When a surface Hf atom (bonded to 4 O and 2 F, and to N of the adsorbate; 1.0 Å below the adsorbate-free surface's top heavy atom) beside intact adsorbed HNMe2 on monoclinic HfO₂(001) after fluorination, with 7.6 F atoms/nm² in bridge sites (adsorption density 0.95 nm⁻²) is calculated with r2SCAN on r2SCAN+rVV10 geometries (remark: one of several forms of this termination; the surface is metastable, as it has a lower form), the Bader charge of Hf (ground state) is 2.65 e and the Bader charge of Hf (with the core hole, counting its charge) is 2.80 e.